First-principles data

CaCo2Sn7 in I4/mmm, No. 139; MACE-MPA-0 (machine-learned potential); bulk modulus 66 GPa
V3Ta2Al in P4/mmm, No. 123; PET-OMat-S (machine-learned potential); bulk modulus 161 GPa